Computed values

crystal & space group & system & functional & remark & result \\
\hline
cobalt aluminide (CoAl) & Pm$\bar{3}$m & cleavage along the (111) plane, interlayer spacing 0.81 Å at the cut, Al termination on one face and Co on the other & r2SCAN meta-GGA & alternating moments, which are left out, would lower it & traction (at a rigid opening of 1.4 Å) 24.3 GPa; traction (at a rigid opening of 1.9 Å) 14.4 GPa; traction (at a rigid opening of 3.6 Å) 1.75 GPa \\
TiN & Fm-3m & cleavage through a sheet of interstitial O in the (100) plane, 2.79 O per nm² or 1 per 4 primitive cells of the plane, neutral cell, cut between atomic planes 2.12 Å apart, with Ti and N outermost on both sides & r2SCAN meta-GGA & - & traction (at a rigid opening of 2.2 Å) 2.97 GPa \\